Calculated properties

At the DFT-r2SCAN level, CoRuSi (P4/nmm, #129) shows an interband ε2 (0.5 eV) of 86, an interband ε2 (0.75 eV) of 44, an interband ε2 (1 eV) of 35, an interband ε2 (1.25 eV) of 33, an interband ε2 (1.5 eV) of 25 and an interband ε2 (2 eV) of 20. At the r2SCAN+rVV10 level, ZnGa₂Cl₆ (C2/c, #15) shows a hole mass (at 4° from a) of 1.3 m_e, a hole mass (along b) of 3.2 m_e and a hole mass (at 4° from the normal to the ab plane) of 9.4 m_e. According to DFT-HSE06, C₂₂H₂₂Ag₂N₈O₆S₂ (P1̄, #2) has a calculated band gap of 3.75 eV. At the DFT-r2SCAN level, TlYIn₂O₆ (R3, #146) shows a nearest neighbours (In–O) of 2.13 Å, a nearest neighbours (Y–O) of 2.21 Å and a nearest neighbours (Tl–O) of 2.22 Å. According to r2SCAN+rVV10, Sr₂PdPt₃Bi₄ (P4̄m2, #115) has a formation energy of -0.61 eV per atom. According to DFT-HSE06, C12H10N4 (P21/c) has a calculated band gap of 3.41 eV. According to DFT-r2SCAN, LaRh₃In₂ (P6/mmm, #191) has a colour CIELAB (L*) of 79, a colour CIELAB (a*) of -5, a colour CIELAB (b*) of 5 and a colour CIELAB (C*) of 7. According to r2SCAN+U+rVV10, Ca2PbFeCl8 (P2/m) has a band centre from the valence band top (filled shells, Cl 3p) of -2.30 eV. At the r2SCAN+rVV10 level, Ga₂TeSeS (Cc, #9) shows an elastic constant (C46) of -2.5 GPa. According to r2SCAN+rVV10, Cd(O₂)Cl₂ (C2/m, #12) has a hole mass (along b) of 11 m_e and a hole mass (along a) of 39 m_e. According to DFT-r2SCAN, MgTe₃O₈ (C2/c, #15) has an energy above hull of 50 meV/atom, a cohesive energy of 3.97 eV/atom, a density of 5.96 g/cm³ and a formation energy with spin-orbit coupling of -1.349 eV/atom. At the DFT-r2SCAN level, HfAuZn (P6̄m2, #187) shows a states at Fermi level with spin-orbit coupling of 0.60 per eV per atom. At the r2SCAN+rVV10 level, Ag3ZrBr8 (R-3m) shows a site moments (Ag) of 0.12 μB. According to DFT-r2SCAN, PdTeS (C2/m, #12) has an interband ε2 (0.5 eV) of 23, an interband ε2 (0.75 eV) of 15, an interband ε2 (1 eV) of 17, an interband ε2 (1.25 eV) of 17, an interband ε2 (1.5 eV) of 20 and an interband ε2 (2 eV) of 14. According to DFT-r2SCAN, Fe2Rh (I4/mmm) has a permittivity at 633 nm (ε1) of 0.34 and a permittivity at 633 nm (ε2) of 24. According to DFT-r2SCAN, Ta2CAs (R3m) has a volume of 14.1 Å³ per atom.